DFT results

Co3Ta (P6_3/mmc) by SOGGA => density of states within about 0.2 eV of the Fermi energy 0.963 states/eV per atom
(0 1 0) SnIn2TeO8 surface (Cmmm), 7.0 Å film by r2SCAN+D3(BJ) => electron affinity χ 5.94 eV